Calculated properties

Zr<sub>2</sub>Ti<sub>3</sub>V<sub>3</sub>N<sub>4</sub> [Pm] by r²SCAN -> a 5.119 Å, unit cell dimension b 3.003 Å, unit-cell edge length c 9.726 Å
Au<sub>2</sub>Bi<sub>3</sub> [P6<sub>3</sub>/mmc], point defect Ag<sub>Au</sub>, sublattice concentration 1/12 by r²SCAN -> a 4.831 Å, unit-cell edge length c 13.59 Å, mean distance between the dopant and its 8 nearest neighbours 3.021 Å, relative variation of the volume per atom 0.070 %
Sr<sub>3</sub>Al<sub>2</sub>P<sub>4</sub> [C2/c], point defect Ge<sub>P</sub> (site 1 of 2), sublattice concentration 1/16 by r²SCAN -> a 13.26 Å, unit cell dimension b 10.22 Å, unit-cell edge length c 6.681 Å, mean distance between the dopant and its 2 nearest neighbours 2.534 Å, relative variation of the volume per atom 0.859 %
TiVO<sub>3</sub> [R-3], point defect F<sub>O</sub>, sublattice concentration 1/24 by r²SCAN -> a 5.067 Å, unit-cell edge length c 14.04 Å, mean distance between the dopant and its 4 nearest neighbours 2.160 Å, relative variation of the volume per atom 0.785 %
Ge<sub>6</sub>SnSe<sub>8</sub>, point defect I<sub>Se</sub> (site 4 of 4) in a sheet, sublattice concentration 1/16 by GGA-PBEsol -> a 9.106 Å, unit cell dimension b 9.115 Å, vertical height h between the lowest and highest atoms 3.455 Å, mean distance between the dopant and its 3 nearest neighbours 3.009 Å, ΔA<sub>atom</sub>/A<sub>atom</sub> 0.500 %
SrCaAuZn<sub>3</sub> [Cm] by r²SCAN -> a 10.65 Å, unit cell dimension b 4.636 Å, unit-cell edge length c 7.508 Å, mass density 6.494 g cm⁻³, average nearest-neighbor distance 2.827 Å, mean nearest-neighbour (NN) distance of calcium for a coordination number of 16 3.412 Å
MnHg<sub>3</sub>Se<sub>4</sub> [P-43m], point defect Cu<sub>Mn</sub>, sublattice concentration 1/4 by r²SCAN -> a 6.073 Å, mean distance between the dopant and its 4 nearest neighbours 2.402 Å, relative variation of the volume per atom -1.656 %
ordered HgS<sub>0.6</sub>Se<sub>0.4</sub> [C2] by GGA-PBEsol -> a 13.35 Å, unit cell dimension b 5.980 Å, unit-cell edge length c 9.441 Å, mass density 7.823 g cm⁻³, average nearest-neighbor distance 2.563 Å, angle β between the conventional lattice vectors a and c 134.9 deg